[DFT-PBE] Sc2InN3 (scandium indium nitride) (P-3m1): a = 3.250 Å, c-axis lattice parameter = 7.857 Å, mass density = 5.703 g cm⁻³, mean NN distance = 2.270 Å, shortest interatomic distance = 2.251 Å
[DFT-r2SCAN] Ag3Al4 (I4/mmm), B substituting for Al (next to 4 Ag and 8 Al), 1 in 20: a = 2.866 Å, c-axis lattice parameter = 28.15 Å, average distance from the impurity site to the 12 nearest atoms = 2.958 Å, relative change in volume per atom = 0.570 %
[r²SCAN+D3(BJ)] alpha-tin(II) oxide, nitrogen replacing oxygen, 25% N: a = 3.782 Å, c-axis lattice parameter = 4.666 Å, average distance from the impurity site to the 4 nearest atoms = 2.149 Å, relative change in volume per atom = -3.203 %
[DFT-PBEsol] Mg3F2Br4 (I4/mmm): a = 7.715 Å, c-axis lattice parameter = 7.560 Å
[DFT-PBE] InGaAl2N4 (indium gallium aluminum nitride) (P-42m), tin replacing indium, 1 in 4: a = 4.613 Å, c-axis lattice parameter = 4.606 Å, average distance from the impurity site to the 4 nearest atoms = 2.094 Å, relative change in volume per atom = 0.927 %
[DFT-PBEsol] CdHgS2 (R3m), Ga substituting for Cd, 1 in 7: a = 4.142 Å, c-axis lattice parameter = 20.14 Å, average distance from the impurity site to the 4 nearest atoms = 2.322 Å, relative change in volume per atom = -0.449 %
[DFT-PBEsol] Al3InAsSb3 (R3m): a = 8.654 Å, c-axis lattice parameter = 10.63 Å, mass density = 4.596 g cm⁻³, mean NN distance = 2.587 Å, shortest interatomic distance = 2.516 Å
[DFT-r2SCAN] Ta2MoCN2 (Amm2): a = 2.891 Å, unit-cell parameter b = 9.144 Å, c-axis lattice parameter = 5.170 Å, mass density = 12.10 g cm⁻³, mean NN distance = 2.064 Å, shortest interatomic distance = 2.007 Å
[DFT-PBEsol] NiCu intermetallic (Pm-3m): a = 2.789 Å, mass density = 9.361 g cm⁻³, mean NN distance = 2.415 Å, shortest interatomic distance = 2.415 Å
[DFT (LDA)] TiNb2Al9 intermetallic (C2/m): a = 13.70 Å, unit-cell parameter b = 5.363 Å, c-axis lattice parameter = 5.033 Å, mass density = 4.304 g cm⁻³, mean NN distance = 2.671 Å, lattice parameter β (conventional cell) = 96.28 deg
[DFT-PBEsol] PdTe2, (10-10) film, about 10 Å thick: a = 4.039 Å, unit-cell parameter b = 5.074 Å, mean NN distance = 2.651 Å, out-of-plane distance between the outermost atoms = 9.136 Å
[DFT-PBEsol] CdZn2S2Se (P3m1), lithium replacing cadmium, 1 in 4: a = 3.864 Å, c-axis lattice parameter = 9.896 Å, average distance from the impurity site to the 4 nearest atoms = 2.408 Å, relative change in volume per atom = -3.131 %